DFT results

NaIrPb2O6 (R3), neutral Pb-on-Na antisite, 40-atom cell; GGA-PBEsol; density of states within about 0.4 eV of the Fermi level 0.371 states/eV per atom
Sr2Ag4BiSb3 (C222); HSE06; density of states within about 0.4 eV of the Fermi level 0.207 states/eV per atom
AgAl (I4mm), neutral Ag vacancy (site 2 of 4), 24-atom cell; HSE06; density of states within about 0.4 eV of the Fermi level 0.318 states/eV per atom
IrCoCu2Al6 (No. 156); r2SCAN+rVV10; density of states within about 0.4 eV of the Fermi level 0.261 states/eV per atom
η2-AlCu, Cu-site Pd (Pd_Cu) (site 2 of 3), on 1 of 15 sublattice sites; HSE06; density of states within about 0.4 eV of the Fermi level 0.164 states/eV per atom
LiPd2 (No. 227), Li-site Ag (Ag_Li), on 1 of 8 sublattice sites; r²SCAN; density of states within about 0.4 eV of the Fermi level 0.436 states/eV per atom
Ir3Cu (C2/m); r2SCAN+SOC; density of states within about 0.4 eV of the Fermi level 0.866 states/eV per atom
CaSc2Zr3N6 (P-1), neutral Zr vacancy (site 1 of 2), 36-atom cell; HSE06; density of states within about 0.4 eV of the Fermi level 0.106 states/eV per atom
Y3AlC3 (No. 51), C-site O (O_C) (next to 1 Al), on 1 of 12 sublattice sites; LDA; density of states within about 0.4 eV of the Fermi level 0.319 states/eV per atom
TaRh (No. 11), Ta-site Nb (Nb_Ta), on 1 of 16 sublattice sites; HSE06; density of states within about 0.4 eV of the Fermi level 0.530 states/eV per atom
Sn2Ge2Si3C (Pm); WC; density of states within about 0.4 eV of the Fermi level 0.123 states/eV per atom
Bi2O2Te (bismuth oxytelluride) (No. 139); HSE06; density of states within about 0.4 eV of the Fermi level 0.026 states/eV per atom
MnCu3Al6 (P3m1), Hg substituting for Al (site 3 of 6), 1 in 24; LDA; density of states within about 0.4 eV of the Fermi level 0.388 states/eV per atom; spin polarisation near the Fermi level -35.03 %; largest spin moment on one atom 1.280 μB
Ga4N3As (Pmn21), neutral Ga vacancy (site 1 of 4), 32-atom cell; HSE06; density of states within about 0.4 eV of the Fermi level 0.186 states/eV per atom
TiW (No. 59), neutral W vacancy (V_W) (next to 8 Ti and 6 W), 32 atoms/cell; r²SCAN; density of states within about 0.4 eV of the Fermi level 1.253 states/eV per atom
Pd6CdGa (No. 187); r2SCAN-L; density of states within about 0.4 eV of the Fermi level 0.900 states/eV per atom
YAlSn2 (P4/mmm), neutral H interstitial, 32-atom cell; rVV10; density of states within about 0.4 eV of the Fermi level 0.441 states/eV per atom
VNiP (No. 189), neutral Ni vacancy (Vac_Ni), 27 atoms/cell; HISS; density of states within about 0.4 eV of the Fermi level 0.334 states/eV per atom
HfIr3 (No. 221); OFR2 (remark: doubtful); density of states within about 0.4 eV of the Fermi level 0.708 states/eV per atom
CuAl7 (No. 123), Cu-site Li (Li_Cu), on 1 of 4 sublattice sites; GGA-PBEsol (remark: doubtful); density of states within about 0.4 eV of the Fermi level 0.355 states/eV per atom
L12 NbRh3, Rh-site Pt (Pt_Rh), with 8.33% platinum; r²SCAN; density of states within about 0.4 eV of the Fermi level 0.576 states/eV per atom
TaNb2WS8 (P-6m2), P substituting for S (site 3 of 4), 1 in 32; rVV10; density of states within about 0.4 eV of the Fermi level 0.543 states/eV per atom
SrPdZnGe2 (No. 119); HISS; density of states within about 0.4 eV of the Fermi level 0.254 states/eV per atom
V2WSi6 (No. 21), neutral W vacancy (Vac_W), 36 atoms/cell; r2SCAN+rVV10; density of states within about 0.4 eV of the Fermi level 0.386 states/eV per atom
Nb3B2 (P4/mbm), Y substituting for Nb (6-fold site), 1 in 18; HSE06; density of states within about 0.4 eV of the Fermi level 0.292 states/eV per atom
Sr4Nb3O10 (No. 139), Sr-site Y (Y_Sr) (9-fold site), on 1 of 8 sublattice sites; HSE12s; density of states within about 0.4 eV of the Fermi level 0.232 states/eV per atom
Ba2Fe2OS2F2 (No. 139), neutral S vacancy (V_S), 36 atoms/cell; r2SCAN+rVV10; density of states within about 0.4 eV of the Fermi level 0.102 states/eV per atom; spin polarisation near the Fermi level -97.85 %; net spin moment of the cell 30 μB; largest spin moment on one atom 3.352 μB
MgPdNiO4 (No. 74), Pd-site Pt (Pt_Pd), on 1 of 4 sublattice sites; BLYP; density of states within about 0.4 eV of the Fermi level 0.317 states/eV per atom; spin polarisation near the Fermi level 26.64 %; net spin moment of the cell 7.56 μB; largest spin moment on one atom 1.469 μB
HfTi3C2N2 (P4/mmm), neutral N vacancy (next to 2 Hf and 4 Ti), 32-atom cell; LDA; density of states within about 0.4 eV of the Fermi level 0.309 states/eV per atom
FeAl2Cd4 (No. 12); LAK; density of states within about 0.4 eV of the Fermi level 0.367 states/eV per atom; spin polarisation near the Fermi level -28.60 %; largest spin moment on one atom 2.504 μB
C15 LaRh2 (Fd-3m), Ag substituting for Rh, 1 in 16; LDA (remark: doubtful: the average over energy may be far from the value at the Fermi level itself, and can even change the other way); density of states within about 0.4 eV of the Fermi level 0.640 states/eV per atom
Sc5CNCl7 (No. 2), widely separated impurity pair; GGA-PBEsol; density of states within about 0.4 eV of the Fermi level 0.306 states/eV per atom; interaction energy of the pair (negative for attraction) -0.705 eV